Compound & System & Theory & Remark & Result \\
\hline
cyclo[CH2CHCHCHCHCH] adsorbed on Ru(10-15) & - & rev-vdW-DF2 & - & net Bader charge on the adsorbate -0.26 e; work function change on adsorption (one adsorbate per 1.35 nm²) -0.51 eV; highest harmonic wavenumber of the adsorbate 3084 cm-1 \\
Me-amd adsorbed on Ni(111) & Me-amd: N,N'-dimethylacetamidinate & rev-vdW-DF2 & - & net Bader charge on the adsorbate -0.38 e; work function change on adsorption (one adsorbate per 0.85 nm²) -1.66 eV; highest harmonic wavenumber of the adsorbate 3076 cm-1 \\
BuSH adsorbed on Si(100)-(2×1), with one Cl on each dimer atom & associative (non-dissociative) adsorption at 0.85 nm⁻² & r2SCAN+rVV10 & - & net Bader charge on the adsorbate 0.01 e; vacuum level shift on adsorption 0.01 eV \\
Al(dmap) adsorbed on Al-terminated θ-CuAl2(001) precovered with 2.7 dmap per nm² & 1.83 nm² cell, dmap: 1-dimethylamino-2-propoxide & rev-vdW-DF2 & the surface itself rearranges; the search may have missed a lower arrangement of the layer & net Bader charge on the adsorbate 0.03 e; work function change on adsorption -0.39 eV; highest harmonic wavenumber of the adsorbate 3034 cm-1 \\